Computed values

the second transition state in the aqueous cleavage of the Ge-H bond of Ge(SiH3)2F-H (a cluster model of SiGe) by HF, 3 further explicit waters, etchant at 1 mol/L, associative path; at this point: Ge-H breaks and H transfer / B3LYP-D4/C-PCM / distance between the central Ge and the leaving H: 1.910 Å / magnitude of the unstable-mode frequency: 1026 cm^-1
aqueous-phase GeH(GeH₃)₂-H, dash indicates the target bond, before onset of attack / B3LYP-D4/C-PCM / distance between the central Ge and the leaving H: 1.546 Å
gaseous GeH(NMe2), name: (dimethylamido)hydridogermanium / ωB97X-D3(BJ) / central atom–ligand distance d(Ge–H): 1.596 Å / Ge–N distance: 1.814 Å / angle between the Ge–H and Ge–N bonds: 94 deg
gaseous GeH3(tBu)⁺, doublet, cation of: (tert-butyl)germane / ωB97X-D3(BJ) / central atom–ligand distance d(Ge–H): 1.522 Å / central atom–ligand distance d(Ge–C): 2.256 Å / angle between the Ge–C and Ge–H bonds: 100 deg / ∠H–Ge–H: 117 deg
gaseous GeH / PBE0-D3(BJ) / d_Ge-H (central atom-ligand bond): 1.597 Å / intrinsic atomic orbital charge on the central Ge: 0.10 e / Bader charge of the central Ge atom: 0.42 e
first intermediate in the aqueous cleavage of the Ge-H bond of GeH(GeH3)(OH)-H (a cluster model of germanium) by OH⁻, 3 further explicit waters, etchant at 1 mol/L, associative path; at this point: adduct / B3LYP-D4/C-PCM / distance between the central Ge and the leaving H: 1.538 Å
gaseous [GeH2]2 / PBE0-D3(BJ) / d_Ge-H (central atom-ligand bond): 1.533 Å / intrinsic atomic orbital charge on the central Ge: 0.11 e / Bader charge of the central Ge atom: 0.64 e / intramolecular distance between the two central atoms: 2.262 Å
first intermediate in the aqueous cleavage of the Ge-H bond of GeH(GeH3)2-H (a cluster model of germanium) by water (helped by ethylenediamine), 3 further explicit waters, etchant at 1 mol/L, associative path; at this point: adduct / B3LYP-D4/C-PCM / distance between the central Ge and the leaving H: 1.543 Å / d(Ge–O) of the new bond: 2.062 Å / bond angle between the newly attached and departing groups: 86 deg